NiF₂ surface species on NiSi(010) with Ni and Si in the outermost layer (axis lengths b < a < c) by rev-vdW-DF2 (remark: some starts fell apart, so it may be short-lived) → d(Ni_ads–Si_surf), shortest 2.28 angstrom, nearest-neighbor distance from adsorbate Ni to surface Ni 2.51 angstrom, d(F_ads–Ni_surf), shortest 2.16 angstrom, d(F_ads–Si_surf), shortest 1.73 angstrom, longest nickel-fluorine bond length in the adsorbate 1.96 angstrom
Ni(dmap) adsorbed on Ni-terminated δ-Ni2Si(100) (axes b < a < c), dmap: 1-dimethylamino-2-propoxide by rev-vdW-DF2 → d(Ni_ads–Si_surf), shortest 2.34 angstrom, nearest-neighbor distance from adsorbate Ni to surface Ni 2.41 angstrom, d(O_ads–Si_surf), shortest 1.77 angstrom, d(O_ads–Ni_surf), shortest 2.12 angstrom, longest C-C bond length in the adsorbate 1.53 angstrom, intra-adsorbate C–O bond length 1.45 angstrom